When rhombohedral tantalum ditelluride [R-3m] is calculated with PBE, the density of states within about 0.2 eV of the Fermi level is 0.625 states/eV per atom and the mean Fermi velocity is 5.129 10⁵ m/s. We ran HSEsol on rhombohedral ordered AlP0.5As0.5 [R3m] and found that its theoretical band gap is 1.95 eV.